Simulation summary

formula & symmetry & functional & energy of formation [eV/atom] \\
\hline
RuAlAs & P4/nmm & MACE-MPA-0 (machine-learned potential) & -0.39 \\